Computed values

Co4CaGe6 (I-42m) | DFT-r2SCAN | bulk modulus K: 135 GPa
Fe3MnB4 (Pmm2) | DFT-r2SCAN | bulk modulus K: 241 GPa
AgCr2O6 (P-1) | r²SCAN+U | bulk modulus K: 24 GPa
Bi3Al2Ba2 (C2/m) | r²SCAN+rVV10 | bulk modulus K: 31 GPa
Ta9Ni2S6 (P-62m) | DFT-r2SCAN | bulk modulus K: 141 GPa
ZnY6Sb2 (P-62m) | r²SCAN+rVV10 | bulk modulus K: 63 GPa
NiOF3 (P-1) | r²SCAN+U+rVV10 | bulk modulus K: 29 GPa
Ce2H2BrCl3 (P3m1) | r²SCAN+rVV10 | bulk modulus K: 27 GPa
CrIn2F6 (P-1) | r²SCAN+U | bulk modulus K: 33 GPa
NiIr3 (P4/mmm) | DFT-r2SCAN | bulk modulus K: 324 GPa
GaRhHfSc (P4mm) | DFT-r2SCAN | bulk modulus K: 118 GPa
Nb2TiGe2 (P4/mbm) | DFT-r2SCAN | bulk modulus K: 176 GPa
In4Ni4Ba3 (I-43m) | DFT-r2SCAN | bulk modulus K: 56 GPa
GaCu3Se4 (I-42m) | DFT-r2SCAN | bulk modulus K: 73 GPa
ZnCu2La8 (C2/m) | DFT-r2SCAN | bulk modulus K: 34 GPa
BaGaBO3F2 (P6_3/m) | DFT-r2SCAN | bulk modulus K: 78 GPa
GaLa6Si2 (Immm) | DFT-r2SCAN | bulk modulus K: 42 GPa
RhAuSr2O6 (C2/m) | DFT-r2SCAN | bulk modulus K: 116 GPa
La2W3Si4 (P21/c) | DFT-r2SCAN | bulk modulus K: 147 GPa
PtZnCa2O6 (P2_1/c) | DFT-r2SCAN | bulk modulus K: 149 GPa
TiAg2BaF8 (P2/m) | DFT-r2SCAN | bulk modulus K: 41 GPa
Bi2Rh4La3Sb2 (P-3m1) | DFT-r2SCAN | bulk modulus K: 92 GPa
Sc2InSn3 (I41/amd) | DFT-r2SCAN | bulk modulus K: 70 GPa
In3P2O8 (I-43d) | DFT-r2SCAN | bulk modulus K: 74 GPa